First-principles data

1. Y<sub>4</sub>Ru<sub>2</sub>Au [R-3m, no. 166]: r2SCAN meta-GGA C11 128 GPa, C12 70.8 GPa, C13 73.7 GPa, C33 118 GPa, C44 44.9 GPa, C14 14.4 GPa
2. Ba<sub>2</sub>Pd<sub>4</sub>InGe [P-3m1, no. 164]: r2SCAN meta-GGA (remark: metallic, and in good metals electrons carry most of the heat) Pugh's ratio B/G 2.81, P-wave velocity V<sub>P</sub> 3.42 km/s, speed of sound (transverse waves) 1.68 km/s, mean acoustic wave velocity 1.89 km/s, Θ<sub>D</sub> 192 K, minimum lattice thermal conductivity κ<sub>min</sub> 0.44 W/m·K
3. Ta<sub>6</sub>NbW<sub>2</sub> [C2/m, no. 12]: r2SCAN meta-GGA C11 321 GPa, C12 169 GPa, C13 165 GPa, C22 321 GPa, C23 167 GPa, C33 315 GPa
4. Ni(IO<sub>3</sub>)<sub>2</sub>·4H<sub>2</sub>O [P2<sub>1</sub>/c, no. 14]: r2SCAN+rVV10 convex hull distance ΔE<sub>hull</sub> 0.0 meV per atom, cohesive energy (E<sub>coh</sub>) 3.48 eV per atom, density 3.73 g cm⁻³, heat of formation with spin-orbit effects included -0.858 eV per atom; vs experiment: Ni(IO3)2(H2O)4 (phase not stated): formation enthalpy = -1681 kJ/mol